Calculated properties

* diamond-cubic Ge [Fd-3m], C on Ge's site next to a vacancy of Ge, at the measured lattice, charge -3, spin 1/2, about Cs symmetry, nucleus: Ge with 4 Ge at 2.45 to 2.49 Å, 3.54 Å from the atom with the most spin, mean of 2 alike: PBEsol on HSE06 geometries (remark: the isotropic part lacks core polarization) isotropic hyperfine coupling A_iso of the ⁷³Ge nucleus -12.1 MHz, b(⁷³Ge) (hyperfine tensor with A∥ = a + 2b) -2.06 MHz